1. BaInGaF6 (P3m1): DFT (r2SCAN) rms displacement of Ba along c at 298 K 0.112 Å, r.m.s. amplitude of thermal vibration of Ba transverse to the c-axis at T = 298 K 0.121 Å, rms displacement of In along c at 298 K 0.161 Å, r.m.s. amplitude of thermal vibration of In transverse to the c-axis at T = 298 K 0.135 Å, rms displacement of Ga along c at 298 K 0.115 Å, r.m.s. amplitude of thermal vibration of Ga transverse to the c-axis at T = 298 K 0.089 Å
2. LaNiO3 (R-3c): r2SCAN+U rms displacement of La along c at 298 K 0.069 Å, r.m.s. amplitude of thermal vibration of La transverse to the c-axis at T = 298 K 0.071 Å, rms displacement of Ni along c at 298 K 0.054 Å, r.m.s. amplitude of thermal vibration of Ni transverse to the c-axis at T = 298 K 0.055 Å, rms displacement of O along c at 298 K 0.095 Å, r.m.s. amplitude of thermal vibration of O transverse to the c-axis at T = 298 K 0.088 Å
3. PtSnS4 (P2/m): r2SCAN+rVV10 root mean square displacement (RMSD) of S along the crystallographic a axis at 298 K 0.082 Å, b-axis RMS displacement of S at 298 K 0.081 Å, rms displacement of S along c at 298 K 0.103 Å
4. CoRu3 (#187): DFT (r2SCAN) rms displacement of Co along c at 298 K 0.057 Å, r.m.s. amplitude of thermal vibration of Co transverse to the c-axis at T = 298 K 0.078 Å, rms displacement of Ru along c at 298 K 0.054 Å, r.m.s. amplitude of thermal vibration of Ru transverse to the c-axis at T = 298 K 0.048 Å
5. Na2FeF5 (C2/c): r2SCAN+U root mean square displacement (RMSD) of Na along the crystallographic a axis at 298 K 0.125 Å, b-axis RMS displacement of Na at 298 K 0.133 Å, rms displacement of Na along c at 298 K 0.133 Å, root mean square displacement (RMSD) of Fe along the crystallographic a axis at 298 K 0.104 Å, b-axis RMS displacement of Fe at 298 K 0.096 Å, rms displacement of Fe along c at 298 K 0.094 Å
6. NH4CsF2 (#62): DFT (r2SCAN) root mean square displacement (RMSD) of Cs along the crystallographic a axis at 298 K 0.175 Å, b-axis RMS displacement of Cs at 298 K 0.149 Å, rms displacement of Cs along c at 298 K 0.179 Å, root mean square displacement (RMSD) of N along the crystallographic a axis at 298 K 0.173 Å, b-axis RMS displacement of N at 298 K 0.164 Å, rms displacement of N along c at 298 K 0.174 Å
7. Cu2MgSnTe4 (P-42m): r2SCAN+rVV10 rms displacement of Cu along c at 298 K 0.145 Å, r.m.s. amplitude of thermal vibration of Cu transverse to the c-axis at T = 298 K 0.137 Å, rms displacement of Mg along c at 298 K 0.131 Å, r.m.s. amplitude of thermal vibration of Mg transverse to the c-axis at T = 298 K 0.133 Å, rms displacement of Sn along c at 298 K 0.108 Å, r.m.s. amplitude of thermal vibration of Sn transverse to the c-axis at T = 298 K 0.115 Å
8. Mg2InSbO6 (#146): DFT (r2SCAN) rms displacement of Mg along c at 298 K 0.075 Å, r.m.s. amplitude of thermal vibration of Mg transverse to the c-axis at T = 298 K 0.069 Å, rms displacement of In along c at 298 K 0.064 Å, r.m.s. amplitude of thermal vibration of In transverse to the c-axis at T = 298 K 0.060 Å, rms displacement of Sb along c at 298 K 0.053 Å, r.m.s. amplitude of thermal vibration of Sb transverse to the c-axis at T = 298 K 0.051 Å
9. ScSi4B18C (#12): DFT (r2SCAN) root mean square displacement (RMSD) of B along the crystallographic a axis at 298 K 0.059 Å, b-axis RMS displacement of B at 298 K 0.059 Å, rms displacement of B along c at 298 K 0.059 Å, root mean square displacement (RMSD) of C along the crystallographic a axis at 298 K 0.053 Å, b-axis RMS displacement of C at 298 K 0.054 Å, rms displacement of C along c at 298 K 0.053 Å
10. Cr4OF11 (#5): r2SCAN+U root mean square displacement (RMSD) of Cr along the crystallographic a axis at 298 K 0.063 Å, b-axis RMS displacement of Cr at 298 K 0.066 Å, rms displacement of Cr along c at 298 K 0.067 Å, root mean square displacement (RMSD) of O along the crystallographic a axis at 298 K 0.083 Å, b-axis RMS displacement of O at 298 K 0.083 Å, rms displacement of O along c at 298 K 0.088 Å
11. K3BaCu7S6 (#12): DFT (r2SCAN) root mean square displacement (RMSD) of K along the crystallographic a axis at 298 K 0.140 Å, b-axis RMS displacement of K at 298 K 0.132 Å, rms displacement of K along c at 298 K 0.129 Å, root mean square displacement (RMSD) of Ba along the crystallographic a axis at 298 K 0.119 Å, b-axis RMS displacement of Ba at 298 K 0.122 Å, rms displacement of Ba along c at 298 K 0.111 Å
12. CaLa2VO6 (#14): r2SCAN+U root mean square displacement (RMSD) of V along the crystallographic a axis at 298 K 0.063 Å, b-axis RMS displacement of V at 298 K 0.066 Å, rms displacement of V along c at 298 K 0.064 Å, root mean square displacement (RMSD) of O along the crystallographic a axis at 298 K 0.087 Å, b-axis RMS displacement of O at 298 K 0.089 Å, rms displacement of O along c at 298 K 0.092 Å
13. NaBrO2·3H2O (#2): r2SCAN+rVV10 root mean square displacement (RMSD) of Na along the crystallographic a axis at 298 K 0.145 Å, b-axis RMS displacement of Na at 298 K 0.154 Å, rms displacement of Na along c at 298 K 0.156 Å, root mean square displacement (RMSD) of H along the crystallographic a axis at 298 K 0.204 Å, b-axis RMS displacement of H at 298 K 0.194 Å, rms displacement of H along c at 298 K 0.202 Å
14. InGaVF6 (P312): r2SCAN+U rms displacement of F along c at 298 K 0.170 Å, r.m.s. amplitude of thermal vibration of F transverse to the c-axis at T = 298 K 0.141 Å
15. TiSn3O8 (#71): DFT (r2SCAN) root mean square displacement (RMSD) of O along the crystallographic a axis at 298 K 0.064 Å, b-axis RMS displacement of O at 298 K 0.076 Å, rms displacement of O along c at 298 K 0.078 Å
16. Ba2Co(SeO3)2Cl2 (#58): r2SCAN+U root mean square displacement (RMSD) of Se along the crystallographic a axis at 298 K 0.100 Å, b-axis RMS displacement of Se at 298 K 0.094 Å, rms displacement of Se along c at 298 K 0.085 Å, root mean square displacement (RMSD) of Cl along the crystallographic a axis at 298 K 0.119 Å, b-axis RMS displacement of Cl at 298 K 0.132 Å, rms displacement of Cl along c at 298 K 0.122 Å